Sr$_2$P$_2$O$_7$ (C2/m)
functional: r2SCAN
formation energy: -3.0 eV/atom

BiLi$_2$KS$_4$ (I$\bar{4}$2m)
functional: PBEsol
formation energy: -0.8 eV/atom

V4ZnC2P (P-6m2)
functional: r2SCAN
formation energy: -0.6 eV/atom

orthorhombic RuB$_2$
functional: HSE06
formation energy: -0.4 eV/atom

Ga$_3$RhY$_2$ (Cm)
functional: PET-OMAD-S (machine-learned potential)
formation energy: -0.8 eV/atom

ordered Mg$_{0.25}$Cd$_{0.25}$Hg$_{0.5}$S (Cm)
functional: r2SCAN
formation energy: -0.7 eV/atom

Ru$_2$LaAs$_2$ (I4/mmm)
functional: PBEsol
formation energy: -0.8 eV/atom

GaInZnSe$_3$Te (P1)
functional: r2SCAN+D4
remark: doubtful: it includes the strain energy of another functional's geometry
formation energy: -0.7 eV/atom

AlSc$_2$Y$_2$N$_5$ (R3m)
functional: r2SCAN+rVV10
remark: doubtful: it includes the strain energy of another functional's geometry
formation energy: -1.9 eV/atom

B2NP (P3m1)
functional: LDA
formation energy: -0.4 eV/atom

Al$_3$BN$_2$Sb$_2$ (Cm)
functional: optB88-vdW
remark: doubtful: it includes the strain energy of another functional's geometry
formation energy: -0.3 eV/atom

Pt$_3$Hf$_5$ (P$\bar{4}$m2)
functional: rev-vdW-DF2
remark: doubtful: it includes the strain energy of another functional's geometry
formation energy: -0.8 eV/atom